Computed values

| Formula | Space group | Case | Method | Remark | Result |
|---|---|---|---|---|---|
| K$_{2}$BiOF$_{5}$ | #107 | - | DFT (r2SCAN) | - | calculated energy gap 2.48 eV |
| Ga$_{4}$BAs$_{5}$ | #82 | - | DFT (PBEsol) | - | E$_{form}$ -0.21 eV/atom |
| ZnPbF$_{6}$ | #148 | [1$\bar{1}$00] axis strained uniaxially by +3% | SOGGA | - | energy difference ΔE with respect to the unstrained lattice 0.154 meV/atom; σ$_{uniaxial}$ (tensile > 0) 0.745 GPa |
| CdHg$_{5}$Se$_{2}$Te$_{4}$ | #8 | at 2 gigapascals | Stillinger-Weber (force field) | - | minimum optical phonon frequency ω$_{min}$ at the Γ point (imaginary modes negative) 36.47 1/cm |
| In$_{2}$AlAs$_{3}$ | #8 | - | DFT (PBEsol) | without LO-TO splitting | highest Γ-point phonon frequency 247 1/cm |
| HfTi$_{2}$C | #65 | - | MACE-MPA-0 (machine-learned potential) | - | minimum optical phonon frequency ω$_{min}$ at the Γ point (imaginary modes negative) 95.09 1/cm |
| SrGeS2 | R-3m | - | hybrid DFT (HSE06) | - | minimum optical phonon frequency ω$_{min}$ at the Γ point (imaginary modes negative) -58.26 1/cm |
| KNaTa2O6 | Fm-3m | - | DFT (r2SCAN) | - | E$_{form}$ -2.93 eV/atom |
| Ge3H12GaN | R3m | - | HSE06+BSE | - | binding energy of the lowest Q = 0 exciton 1.122 eV; energy of the lowest optically active exciton 4.392 eV; index of refraction at 589 nm (excitons included) 1.900 |
| ZnH$_{4}$O$_{2}$BrCl | #8 | - | DFT (PBEsol) | - | average distance from the Zn site to its 2 nearest neighbors 2.030 angstrom |
| Na$_{3}$LaAc$_{2}$Te$_{6}$ | #12 | - | DFT (r2SCAN) | - | mean high-frequency relative permittivity 5.963; n$_{avg}$ (long-wavelength limit, mean over directions) 2.442 |
| NiSnO$_{2}$ | #194 | - | DFT (PBEsol) | not the ground state; doubtful | minimum optical phonon frequency ω$_{min}$ at the Γ point (imaginary modes negative) 27.02 1/cm |
| D022 niobium trialuminide | - | biaxially strained by -0.8% in the (110) plane | DFT (PBEsol) | - | minimum optical phonon frequency ω$_{min}$ at the Γ point (imaginary modes negative) 178.3 1/cm |
| ordered ZnTe$_{0.5}$Se$_{0.5}$ | #115 | - | AFQMC | - | atomization energy per atom 2.641 eV/atom |
| Co$_{3}$Ag$_{2}$Ni$_{3}$ | #156 | - | hybrid DFT (HSE06) | - | net magnetization 1.07 μB/atom |
| Ag$_{2}$Hg$_{2}$Sc$_{2}$TeS$_{5}$ | #1 | - | hybrid DFT (HSE06) | - | minimum optical phonon frequency ω$_{min}$ at the Γ point (imaginary modes negative) 26.21 1/cm |
| barium cyanamide | #166 | biaxially strained by +0.5% in the (0001) plane | hybrid DFT (HSE06) | - | volume 20.5 Å^3/atom |
| SnZnSe2 | R3m | - | DFT (LDA) | - | volume 25.3 Å^3/atom |
| rhombohedral Li2TiI6 | #148 | - | PET-OMAD-S+D3(BJ) (machine-learned potential) | - | minimum optical phonon frequency ω$_{min}$ at the Γ point (imaginary modes negative) 53.42 1/cm |
| VRuO$_{4}$ | #65 | - | mBEEF | - | volume 10.0 Å^3/atom |
| Sc$_{3}$InBi$_{2}$O$_{4}$ | #38 | - | hybrid DFT (HSE06) | doubtful: the cell and its end members may not have kept one structure | energy of mixing ΔE$_{mix}$ (reference states: Sc$_{2}$BiO$_{2}$ and In$_{2}$BiO$_{2}$, both in space group I4/mmm) -9.363 meV/atom |
| Ti$_{2}$IrN | #166 | - | PET-OMat-S (machine-learned potential) | without LO-TO splitting | highest Γ-point phonon frequency 596 1/cm |
| γ-Sr$_{2}$GeSe$_{4}$ | - | biaxially strained by -0.75% in the (001) plane | PET-OMAD-S (machine-learned potential) | - | energy difference ΔE with respect to the unstrained lattice 0.452 meV/atom; average in-plane normal stress (+ tensile, − compressive) -0.347 GPa |
| V$_{10}$CoNi | #12 | - | hybrid DFT (HSE06) | - | calculated energy gap 0.00 eV |
| Cs$_{2}$ZrBr$_{5}$I | #107 | - | r2SCAN+rVV10 | - | calculated energy gap 2.72 eV |
| NiAl2 | Cmcm | - | r2SCAN+SOC | - | average DOS within approximately ±0.2 eV of the Fermi level 0.384 states/eV per atom |
| W$_{2}$IrCu | #65 | - | PET-MAD-S 1.6 (machine-learned potential) | - | volume 14.4 Å^3/atom |
| CsZnSb | #216 | - | r2SCAN+D3(BJ) | - | E$_{form}$ 0.05 eV/atom |
| BaMg$_{2}$SeS$_{2}$ | #71 | [001] axis strained uniaxially by +1.5% | DFT (PBEsol) | - | energy difference ΔE with respect to the unstrained lattice 1.360 meV/atom; σ$_{uniaxial}$ (tensile > 0) 1.224 GPa |
| PdPt$_{5}$Ag$_{2}$ | #71 | - | r2SCAN+SOC | - | average DOS within approximately ±0.2 eV of the Fermi level 0.856 states/eV per atom |
| Sn$_{6}$SiGe$_{5}$ | #8 | - | MACE-MPA-0 (machine-learned potential) | - | G$_{Hill}$ 18.70 GPa; Hill-averaged Young's modulus 49.54 GPa; frequency of the highest optical mode at Γ in the computed cell 285.9 1/cm; energy of mixing ΔE$_{mix}$ (reference states: SnGe and SnSi, both in space group Imm2) 1.283 meV/atom; Poisson's ratio (Voigt–Reuss–Hill average) 0.325; hardness (Vickers, empirical estimate) 2.823 GPa |
| Mg$_{6}$SSe$_{2}$Te$_{3}$ | #6 | - | r2SCAN+D4 | - | mean high-frequency relative permittivity 4.627; n$_{avg}$ (long-wavelength limit, mean over directions) 2.151 |